Simulation summary

[PBEsol on HSE06 geometries] wurtzite GaN (P63mc), Fe on Ga's site next to Zn on Ga's site, charge 0, spin 2, about C1 symmetry, nucleus: Ga with 4 N at 1.94 to 1.98 Å, 3.2 Å from the atom with the most spin: ⁶⁹Ga quadrupole coupling constant = 11.6 MHz, spin-up minus spin-down electron count in the atom's Voronoi cell = 0.013 electrons
[r2SCAN on HSE06 geometries] β-Ga2O3 (C2/m), In on Ga's site next to Mg on Ga's site, charge +1, spin 1, on the Ga site with 6 O at a mean 2.00 Å and the Ga site with 6 O at a mean 2.00 Å, about C1 symmetry, nucleus: Ga with 6 O at 1.92 to 2.12 Å, 2.12 Å from the atom with the most spin: ⁶⁹Ga quadrupole coupling constant = 19.7 MHz, spin-up minus spin-down electron count in the atom's Voronoi cell = -0.006 electrons